Within r²SCAN+rVV10, the reaction O-AlMeCl* + NH3 → O-AlCl(NH2)* + CH4 (co-reactant's ligand exchange; following O-H* + AlMe2Cl → O-AlMeCl* + CH4; the grafted Al is bonded to one O and one OH of the surface) on α-cristobalite SiO2(101) with 4.9 Q3 silanols (single Si-OH) per nm² (lateral cell area of 1.63 nm²) (remark: this method missed its lab check on barriers; the saddle covers only part of the step) is found to have a ΔE‡ (from the adsorbed state) of 1.29 eV, an apparent barrier referenced to separated reactants of 0.03 eV and a reverse barrier height with respect to the products in their adsorbed state of 1.09 eV.

Within HSE06-D3(BJ)//r²SCAN+rVV10 with a ωB97M-V cluster correction, the reaction BH2* + H* → BH* + H2(g) (elimination from an adsorbed fragment; the group's H leaves with the other site's H, and its B atom bonds to that site) at two bonded surface atoms (Si-BH2 and Si-H) on otherwise H-covered Si(110) (1.25 nm² cell) (remark: not checked against measurements; an unconfirmed saddle) is found to have an energy barrier of 2.21 eV and a back-reaction barrier from the surface-bound products of 0.10 eV.